Simulation summary

formula & case & theory & remark & H–Cl distance between the reacting atoms in the transition state [Å] & Hf–O distance between the reacting atoms in the transition state [Å] & O–H distance between the reacting atoms in the transition state [Å] & Hf–Cl distance between the reacting atoms in the transition state [Å] \\
\hline
a-SiO₂ (4.1 OH/nm²) & reaction O-H* + HfCpCl3 → O-Hf(C5H5)Cl2* + HCl (HfCpCl3 = trichloro(cyclopentadienyl)hafnium) at a full inhibitor layer of (dimethylamino)trimethylsilane (bound by SiMe3(NMe2) + H* → SiC3H9* + C2H7N; 2.8 per nm²), in-plane cell area 1.45 nm² & r²SCAN+rVV10 & one patch of a glass that a learned potential made; the slab has a lower form & 1.46 & 2.11 & 1.28 & 3.07 \\